DFT results

Compound, Space group, Theory, Remark, ΔH_mix relative to SrSb₃ (C2/m) and SrAs₃ (C2/m) [meV/atom]
As2 Sb1 Sr1, "C2/m, No. 12", DFT-HSE06, doubtful: it includes the strain energy of another functional's geometry, 15.48